Crystal, Space group, System, Method, Remark, Result
CoSi₂ (cobalt disilicide), Fm3̄m, "freestanding (111) thin film (t = 3.07 nm), 30 atomic planes, both sides ending in Si 0.77 Å above the adjacent Co plane as cut, ordered H overlayer adsorbed on the upper side at 8.2 atoms nm⁻², current in the [101̄] direction at 300 K", RPBE on rescaled r2SCAN geometries, not checked against measurements, ballistic Landauer conductance per unit width at μ − EF = -0.2 eV 29.7 G₀/nm; ballistic Landauer conductance per unit width at μ − EF = -0.1 eV 28.3 G₀/nm; ballistic Landauer conductance per unit width at μ − EF = +0.1 eV 26.6 G₀/nm; ballistic Landauer conductance per unit width at μ − EF = +0.2 eV 24.8 G₀/nm
TiN (titanium mononitride), Fm3̄m, "freestanding (100) thin film (t = 0.64 nm), 3 atomic layers thick, top surface covered by an ordered oxygen overlayer at 5.6 atoms nm⁻², T = 300 K, current ∥ [011]", PBEsol on rescaled r2SCAN geometries, not checked against measurements; partly reconstructed from the ideal cut, width-normalized ballistic conductance 6.39 G₀/nm; Sharvin conductance per unit area 0.785 ×10¹⁵ S/m²; Sharvin conductance per unit area relative to the bulk value 0.619; conductivity relative to bulk at the same constant relaxation time 0.498; ballistic conductance ratio G/G_clean (same crystallographic direction) 0.656
MoP (molybdenum phosphide), P6̄m2, "freestanding (0001) thin film (t = 1.11 nm), thickness 7 atomic layers, two Mo-terminated surfaces, plus an ordered top-side H adlayer, areal density 5.5 at./nm², T = 300 K, I ∥ [11̄00]", RPBE on rescaled r2SCAN geometries, not checked against measurements, width-normalized ballistic conductance 8.74 G₀/nm; Sharvin conductance per unit area 0.604 ×10¹⁵ S/m²; Sharvin conductance per unit area relative to the bulk value 1.01; conductivity relative to bulk at the same constant relaxation time 0.484; ballistic conductance ratio G/G_clean (same crystallographic direction) 0.926
Ta (tantalum metal), Im3̄m, "freestanding (110) thin film (t = 1.87 nm), thickness 8 ML, temperature 300 K, current direction [11̄1̄]", RPBE on rescaled r2SCAN geometries, not checked against measurements, ballistic Landauer conductance per unit width at μ − EF = -0.2 eV 34.7 G₀/nm; ballistic Landauer conductance per unit width at μ − EF = -0.1 eV 33.9 G₀/nm; ballistic Landauer conductance per unit width at μ − EF = +0.1 eV 30.3 G₀/nm; ballistic Landauer conductance per unit width at μ − EF = +0.2 eV 29.3 G₀/nm
TaN (tantalum mononitride), P6̄m2, "freestanding (0001) thin film (t = 1.88 nm), 13 atomic layers, Ta-terminated on both sides, T = 300 K, transport along [11̄00]", r2SCAN meta-GGA, "not checked against measurements; magnetic here, unlike the bulk, perhaps spuriously; functionals differ widely on its moments; another spin state competes", width-normalized ballistic conductance 6.50 G₀/nm; Sharvin conductance per unit area 0.268 ×10¹⁵ S/m²; Sharvin conductance per unit area relative to the bulk value 7.50; conductivity relative to bulk at the same constant relaxation time 7.64; majority-spin fraction of the ballistic conductance 19 %
Mo (molybdenum), Im3̄m, "freestanding (100) thin film (t = 3.94 nm), thickness 25 ML, temperature 300 K, current direction [011]", PBEsol on rescaled r2SCAN geometries, not checked against measurements, ballistic Landauer conductance per unit width at μ − EF = -0.2 eV 43.4 G₀/nm; ballistic Landauer conductance per unit width at μ − EF = -0.1 eV 46.5 G₀/nm; ballistic Landauer conductance per unit width at μ − EF = +0.1 eV 43.2 G₀/nm; ballistic Landauer conductance per unit width at μ − EF = +0.2 eV 47.7 G₀/nm
Ir, Fm-3m, "free-standing 1.09 nm thick (110) film, 8 atomic layers, 300 K, current along [1-10]", PBEsol on rescaled r2SCAN geometries, not checked against measurements; a lower magnetic state may have been missed; functionals differ widely on its moments, width-normalized ballistic conductance 23.3 G₀/nm; Sharvin conductance per unit area 1.67 ×10¹⁵ S/m²; Sharvin conductance per unit area relative to the bulk value 0.816; conductivity relative to bulk at the same constant relaxation time 0.557
CuAl₂ (copper dialuminide), I4/mcm, "freestanding (110) thin film (t = 1.84 nm), 17 atomic planes, both surfaces truncated at the Al plane 1.35 Å above the next Al plane, ordered array of 4.9 H adatoms per nm² on the upper surface, current in the [11̄1̄] direction at 300 K", PBEsol on rescaled r2SCAN geometries, not checked against measurements, width-normalized ballistic conductance 16.3 G₀/nm; Sharvin conductance per unit area 0.684 ×10¹⁵ S/m²; Sharvin conductance per unit area relative to the bulk value 0.696; conductivity relative to bulk at the same constant relaxation time 0.489; ballistic conductance ratio G/G_clean (same crystallographic direction) 0.848
IrAl, Pm-3m, "free-standing 1.48 nm thick (110) film, 7 atomic layers, 300 K, current along [001]", r2SCAN meta-GGA, not checked against measurements, width-normalized ballistic conductance 11.3 G₀/nm; Sharvin conductance per unit area 0.589 ×10¹⁵ S/m²; Sharvin conductance per unit area relative to the bulk value 1.83; conductivity relative to bulk at the same constant relaxation time 1.67
RhAl, Pm-3m, "free-standing 1.05 nm thick (110) film, 5 atomic layers, with 8 F atoms/nm² adsorbed in an ordered layer on the top face, 300 K, current along [1-10]", RPBE on rescaled r2SCAN geometries, not checked against measurements, ballistic Landauer conductance per unit width at μ − EF = -0.2 eV 5.66 G₀/nm; ballistic Landauer conductance per unit width at μ − EF = -0.1 eV 5.62 G₀/nm; ballistic Landauer conductance per unit width at μ − EF = +0.1 eV 4.58 G₀/nm; ballistic Landauer conductance per unit width at μ − EF = +0.2 eV 4.60 G₀/nm
Cu (copper), Fm3̄m, "freestanding (100) thin film (t = 1.43 nm), thickness 8 ML, temperature 300 K, current direction [011]", r2SCAN meta-GGA, not checked against measurements, width-normalized ballistic conductance 21.0 G₀/nm; Sharvin conductance per unit area 1.14 ×10¹⁵ S/m²; Sharvin conductance per unit area relative to the bulk value 0.969; conductivity relative to bulk at the same constant relaxation time 0.892
MoSi₂ (molybdenum disilicide), I4/mmm, "freestanding (101) thin film (t = 0.59 nm), 6 atomic planes, both sides ending in Si 0.99 Å above the adjacent Mo plane as cut, ordered Cl overlayer adsorbed on the upper side at 7.4 atoms nm⁻², current in the [010] direction at 300 K", RPBE on rescaled r2SCAN geometries, not checked against measurements; the adsorbed atoms are so close that they probably repel and overlap, ballistic Landauer conductance per unit width at μ − EF = -0.2 eV 3.20 G₀/nm; ballistic Landauer conductance per unit width at μ − EF = -0.1 eV 3.13 G₀/nm; ballistic Landauer conductance per unit width at μ − EF = +0.1 eV 3.03 G₀/nm; ballistic Landauer conductance per unit width at μ − EF = +0.2 eV 3.27 G₀/nm
PtSi (platinum silicide), Pnma, "freestanding (010) thin film (t = 0.72 nm), thickness 4 ML, temperature 300 K, current direction [001]", RPBE on rescaled r2SCAN geometries, not checked against measurements, width-normalized ballistic conductance 3.56 G₀/nm; Sharvin conductance per unit area 0.377 ×10¹⁵ S/m²; Sharvin conductance per unit area relative to the bulk value 0.983; conductivity relative to bulk at the same constant relaxation time 0.538
RuAl (ruthenium aluminide), Pm3̄m, "freestanding (111) thin film (t = 0.78 nm), 9 atomic layers, Al-terminated on both sides, T = 300 K, transport along [101̄]", r2SCAN meta-GGA, not checked against measurements, ballistic Landauer conductance per unit width at μ − EF = -0.2 eV 5.85 G₀/nm; ballistic Landauer conductance per unit width at μ − EF = -0.1 eV 6.06 G₀/nm; ballistic Landauer conductance per unit width at μ − EF = +0.1 eV 5.23 G₀/nm; ballistic Landauer conductance per unit width at μ − EF = +0.2 eV 6.25 G₀/nm
Al₃Sc (scandium trialuminide), Pm3̄m, "freestanding (110) thin film (t = 3.03 nm), 21 atomic layers, Al-terminated on both sides, T = 300 K, transport along [11̄0]", PBEsol on rescaled r2SCAN geometries, not checked against measurements, width-normalized ballistic conductance 18.3 G₀/nm; Sharvin conductance per unit area 0.470 ×10¹⁵ S/m²; Sharvin conductance per unit area relative to the bulk value 0.815; conductivity relative to bulk at the same constant relaxation time 0.579
Rh (metallic rhodium), Fm3̄m, "freestanding (100) thin film (t = 1.14 nm), 6 atomic layers thick, top surface covered by an ordered hydrogen overlayer at 6.9 atoms nm⁻², T = 300 K, current ∥ [011]", PBEsol on rescaled r2SCAN geometries, not checked against measurements, ballistic Landauer conductance per unit width at μ − EF = -0.2 eV 21.6 G₀/nm; ballistic Landauer conductance per unit width at μ − EF = -0.1 eV 20.8 G₀/nm; ballistic Landauer conductance per unit width at μ − EF = +0.1 eV 20.7 G₀/nm; ballistic Landauer conductance per unit width at μ − EF = +0.2 eV 22.6 G₀/nm
Os (osmium), P6₃/mmc, "freestanding (101̄0) thin film (t = 3.09 nm), 26 atomic planes, top and bottom Os-terminated and truncated 0.79 Å above the next plane, [0001] transport at 300 K", RPBE on rescaled r2SCAN geometries, not checked against measurements; functionals differ widely on its moments, width-normalized ballistic conductance 39.6 G₀/nm; Sharvin conductance per unit area 0.987 ×10¹⁵ S/m²; Sharvin conductance per unit area relative to the bulk value 0.698; conductivity relative to bulk at the same constant relaxation time 0.528; majority-spin fraction of the ballistic conductance 51 %
Pd₂Si (palladium silicide), P6̄2m, "freestanding (0001) thin film (t = 0.55 nm), 3-atomic-layer slab, Pd/Si-terminated on both sides with an as-cut spacing of 1.75 Å to the next Pd/Si layer, transport along [112̄0] at 300 K", PBEsol + non-self-consistent spin-orbit coupling on rescaled r2SCAN geometries, not checked against measurements, ballistic Landauer conductance per unit width at μ − EF = -0.2 eV 2.63 G₀/nm; ballistic Landauer conductance per unit width at μ − EF = -0.1 eV 3.37 G₀/nm; ballistic Landauer conductance per unit width at μ − EF = +0.1 eV 6.34 G₀/nm; ballistic Landauer conductance per unit width at μ − EF = +0.2 eV 6.22 G₀/nm
NiAl, Pm-3m, "free-standing 0.61 nm thick (110) film, 3 atomic layers, 300 K, current along [1-10]", RPBE on rescaled r2SCAN geometries, not checked against measurements, ballistic Landauer conductance per unit width at μ − EF = -0.2 eV 7.08 G₀/nm; ballistic Landauer conductance per unit width at μ − EF = -0.1 eV 6.90 G₀/nm; ballistic Landauer conductance per unit width at μ − EF = +0.1 eV 7.71 G₀/nm; ballistic Landauer conductance per unit width at μ − EF = +0.2 eV 8.41 G₀/nm
Ru (ruthenium metal), P6₃/mmc, "freestanding (101̄0) thin film (t = 0.7 nm), 6-atomic-layer film at 300 K, current flow parallel to [12̄10], two Ru-terminated surfaces with a first interlayer distance of 0.78 Å as cleaved, 8.7 O adatoms per nm² in an ordered array on the upper one", RPBE on rescaled r2SCAN geometries, not checked against measurements; functionals differ widely on its moments, ballistic Landauer conductance per unit width at μ − EF = -0.2 eV 11.1 G₀/nm; ballistic Landauer conductance per unit width at μ − EF = -0.1 eV 11.6 G₀/nm; ballistic Landauer conductance per unit width at μ − EF = +0.1 eV 13.1 G₀/nm; ballistic Landauer conductance per unit width at μ − EF = +0.2 eV 12.3 G₀/nm
RuSi (ruthenium monosilicide), Pm3̄m, "freestanding (110) thin film (t = 0.62 nm), thickness 3 ML, temperature 300 K, current direction [11̄0]", RPBE on rescaled r2SCAN geometries, not checked against measurements, width-normalized ballistic conductance 6.75 G₀/nm; Sharvin conductance per unit area 0.837 ×10¹⁵ S/m²; Sharvin conductance per unit area relative to the bulk value 1.90; conductivity relative to bulk at the same constant relaxation time 1.10
TaAs (tantalum arsenide), I4₁md, "freestanding (112) thin film (t = 1.12 nm), 10 atomic layers thick, inequivalent surfaces, Ta termination on top, current in the [11̄0] direction at 300 K", r2SCAN meta-GGA, "not checked against measurements; magnetic here, unlike the bulk, perhaps spuriously; functionals differ widely on its moments; very sensitive to the Fermi level", ballistic Landauer conductance per unit width at μ − EF = -0.2 eV 1.58 G₀/nm; ballistic Landauer conductance per unit width at μ − EF = -0.1 eV 1.10 G₀/nm; ballistic Landauer conductance per unit width at μ − EF = +0.1 eV 2.05 G₀/nm; ballistic Landauer conductance per unit width at μ − EF = +0.2 eV 3.15 G₀/nm
Pt (platinum), Fm3̄m, "freestanding (110) thin film (t = 0.69 nm), thickness 5 ML, temperature 300 K, current direction [11̄0]", RPBE on rescaled PBEsol geometries, not checked against measurements, width-normalized ballistic conductance 17.1 G₀/nm; Sharvin conductance per unit area 1.88 ×10¹⁵ S/m²; Sharvin conductance per unit area relative to the bulk value 0.933; conductivity relative to bulk at the same constant relaxation time 0.808
CoSi (cobalt monosilicide), P2₁3, "freestanding (100) thin film (t = 0.44 nm), slab of 8 atomic layers ending in Co/Si on each side, both truncated 1.32 Å above the next Co/Si plane, 300 K, current flow along the in-plane <100> axis of lower conductance", RPBE on rescaled r2SCAN geometries, not checked against measurements; functionals differ widely on its moments, width-normalized ballistic conductance 3.01 G₀/nm; Sharvin conductance per unit area 0.523 ×10¹⁵ S/m²; Sharvin conductance per unit area relative to the bulk value 6.94; conductivity relative to bulk at the same constant relaxation time 7.39; majority-spin fraction of the ballistic conductance 47 %